First-principles data

| Crystal | Case | Theory | Remark | Result |
|---|---|---|---|---|
| the aqueous oxidation of the Si-Si bond of SiF3-SiH2SiH3 (a cluster model of silicon) by H2O2 | 3 further explicit waters, etchant at 1 mol/L, multistep oxidation | B3LYP-D4/C-PCM | this method missed its lab check | Gibbs free energy at 25 °C of the upper point relative to the lower point (points taken from the ωB97M-V barrier) 43.2 kJ mol⁻¹ |
| amorphous InGaZnO₄ with an amorphous SiO₂ overlayer (model #2) | In atom (bonded to 5 O at 2.08 to 2.17 Å; 5.2 Å from the defect's centre; 1.2 Å into the amorphous InGaZnO4 from the interface) at an O vacancy with added H (charge +3; 2.4 Å into the amorphous InGaZnO4 from the interface) in a stack | PBEsol ΔSCF on HSE06 geometries | atoms' shifts narrowly missed their lab check; one small model of the interface; includes a wider rearrangement of the stack; an unsure alignment; atoms move off their sites; the passivant doesn't stay bonded at the defect | In 3d binding energy shift relative to the average inside the defect-free amorphous InGaZnO₄ 0.43 eV; initial-state term of the In 3d XPS chemical shift, measured from the mean peak position within the amorphous InGaZnO₄ layer of the model without the defect 0.25 eV; final-state contribution to the In 3d core-level shift relative to the mean line inside defect-free amorphous InGaZnO₄ 0.18 eV |
| a-Ga-Zn-O (cation ratio Ga:Zn = 2:1) | Ga atom (bonded to 4 O; 3.57 Å from the defect) at an O vacancy holding two H (charge +2; as one H on metal and a hydroxyl; the missing O was bonded to 2 Ga and 1 Zn; nearest metals Ga at 1.7 Å, Zn at 2.0 Å, Ga at 2.5 Å, Zn at 2.9 Å and Ga at 3.1 Å) | DFT-r2SCAN | such values missed their lab check; a learned potential made the glass; includes a lasting rearrangement of the glass | NQCC C_Q for Ga-71 9.6 MHz; asymmetry ηQ of the quadrupole coupling tensor 0.46 |
| anatase TiO₂:Ta (I41/amd) with Ta_Ti on 6.25% of Ti sites, 1.8×10²¹ cm⁻³ | periodic array of neutral dopants, at the undoped r2SCAN lattice, no spin-orbit coupling | TASK on r2SCAN geometries | not checked against measurements | band velocity renormalization v/v_undoped at the Fermi surface (corrected for Brillouin-zone folding) 1.01; spectral weight of the unfolded band at the Fermi surface 99 %; site-projected band weight on Ta (Fermi surface) 2.3 %; host band weight on the substitution site before doping (at the Fermi surface) 6.0 % |
| the second intermediate in the aqueous cleavage of the Si-Si bond of SiH2-Si on an edge of a ten-atom cage cut from silicon and capped with H, as on a (100) face (a cluster model of silicon) by OH⁻ with N(CH3)4⁺ | 3 further explicit waters, etchant at 1 mol/L, its parts already together, associative path; at this point: with the bond broken and a new group on the center | ωB97M-V/SMD//B3LYP-D4 | - | IAO atomic charge at the Si centre 0.86 e; q_IAO(leaving Si) -0.40 e; Si-O WBO (newly formed bond) 0.74 |
| isolated ZnO(0001) slab of 6 cation planes built from the P6_3mc wurtzite phase | 2×2 cell, with 1 × (NH2⁻ added on the positive face and H⁺ added on the negative face) per 36 Å² cell | r2SCAN+rVV10 | not checked against measurements; unsure, as the film's gap is nearly or fully closed in r2SCAN+rVV10; includes the effect of the field from its faces' net charge; the bare film is only metastable | NH₃ adsorption energy per pair of charges placed on the faces, relative to the clean slab (negative if exothermic) -3.425 eV |
| amorphous oxide with a metal composition of In:Ga:Zn = 1:2:1 | Ga atom (bonded to 4 O; 3.49 Å from the defect) at an O vacancy holding two H (charge +2; as one H on metal and a hydroxyl; the missing O was bonded to 2 In, 1 Ga and 1 Zn; nearest metals Zn at 2.0 Å, In at 2.2 Å, In at 2.3 Å, Ga at 2.5 Å and In at 3.4 Å) | DFT-r2SCAN | not checked against measurements; a learned potential made the glass; without the cell's charged background, about 0.2 eV higher per unit of positive charge; with the core hole its sign may differ | ΔEB(Ga 1s, initial state) with respect to the pristine-film Ga average -0.21 eV; Ga 1s binding energy shift without final-state effects, relative to the same atom in the absence of the defect 0.19 eV |
| m-phase HfO₂ (P21/c), Mg dopant at 3.12% of cation sites, O vacancies at 1.56% (charge-compensating) and 3.12% (uncompensated) of O sites | stress-free, one quasi-random Hf31MgO61 cell | r2SCAN+rVV10 | not checked against measurements | mean static dielectric constant at fixed strain 17.2; average high-frequency dielectric constant ε∞ 4.88; minimum principal static dielectric constant (clamped, constant strain) 14.4; intermediate principal static dielectric constant at constant strain 17.9; largest principal static dielectric constant at fixed strain 19.5 |